Simulation summary

formula  symmetry  method  cohesive energy (E_coh) [eV/atom]  theoretical density [g cm⁻³]
PaSe4SnTl2  P2/m, #10  r²SCAN+rVV10  4.14  7.46